Computed values

* non-crystalline InGaZnO4, Ga atom (bonded to 4 O; 3.10 Å from the defect) at an O vacancy holding two H (charge +2; as one H on metal and a hydroxyl; the missing O was bonded to 2 Ga and 1 Zn; nearest metals Ga at 2.0 Å, Zn at 2.1 Å, Ga at 2.5 Å, Ga at 3.1 Å and In at 3.4 Å): LAK on r2SCAN geometries (remark: such values missed their lab check; a learned potential made the glass) C_Q(⁷¹Ga) -16.7 MHz